Calculations on the third transition state in the aqueous cleavage of the Si-Ge bond of Si(OSiH3)3-GeH3 (a cluster model of SiGe under its native oxide) by HF (3 further explicit waters, etchant at 1 mol/L, associative path; at this point: H transfer) with ωB97M-V/SMD//B3LYP-D4 yield an IAO partial charge of the central Si of 2.00 e and an IAO charge on the leaving Ge of -0.21 e.
Calculations on the second intermediate in the aqueous cleavage of the Si-Si bond of Si(SiH3)(OH)2-SiH3 (a cluster model of silicon) by OH⁻ (3 further explicit waters, etchant at 1 mol/L, associative path; at this point: with the bond broken and a new group on the center) with ωB97M-V/SMD//B3LYP-D4 yield an IAO partial charge of the central Si of 1.56 e and an IAO charge on the leaving Si of -0.27 e.
Calculations on the second transition state in the aqueous cleavage of the Si-Si bond of SiH2-Si on an edge of a ten-atom cage cut from silicon and capped with H, as on a (100) face (a cluster model of silicon) by water (3 further explicit waters, in pure water, direct path with no adduct; at this point: 2 H transfers) with ωB97M-V/SMD//B3LYP-D4 yield an IAO partial charge of the central Si of 0.88 e and an IAO charge on the leaving Si of -0.20 e.
Calculations on the second intermediate in the aqueous cleavage of the Si-H bond of Si(SiH3)(SnH3)(OH)-H (a cluster model of SiGeSn) by OH⁻ (3 further explicit waters, etchant at 1 mol/L, associative path; at this point: with the bond broken and a new group on the center) with ωB97M-V/SMD//B3LYP-D4 yield an IAO partial charge of the central Si of 1.03 e and an IAO charge on the leaving H of -0.50 e.
Calculations on the 3rd TS for Si-Ge cleavage with OH⁻(aq) as the etching species and the Si(OH)3-GeH3 cluster standing in for SiGe (3 further explicit waters, etchant at 1 mol/L, associative path; at this point: H transfer) with ωB97M-V/SMD//B3LYP-D4 yield an IAO partial charge of the central Si of 1.90 e and an IAO charge on the leaving Ge of -0.08 e.
With ωB97M-V/SMD//B3LYP-D4, we obtain for the second transition state in the aqueous cleavage of the Si-Si bond of SiH2(OH)-SiH3 (a cluster model of silicon) by water (3 further explicit waters, in pure water, direct path with no adduct; at this point: 2 H transfers) an IAO partial charge of the central Si of 1.37 e and an IAO charge on the leaving Si of -0.12 e.
Calculations on intermediate 2 of the Si(OH)3-GeH3 + OH⁻ reaction in water (Si–Ge scission, cluster model of SiGe) (3 further explicit waters, etchant at 1 mol/L, associative path; at this point: with the bond broken and a new group on the center) with ωB97M-V/SMD//B3LYP-D4 yield an IAO partial charge of the central Si of 1.93 e and an IAO charge on the leaving Ge of -0.38 e.
Calculations on the second intermediate in the aqueous cleavage of the Si-Ge bond of Si(OSiH3)3-GeH3 (a cluster model of SiGe under its native oxide) by HF2⁻ (3 further explicit waters, etchant at 1 mol/L, associative path; at this point: with the bond broken and a new group on the center) with ωB97M-V/SMD//B3LYP-D4 yield an IAO partial charge of the central Si of 2.00 e, an IAO charge on the leaving Ge of -0.39 e and a Wiberg bond order (WBO) of the new silicon–fluorine bond of 0.63.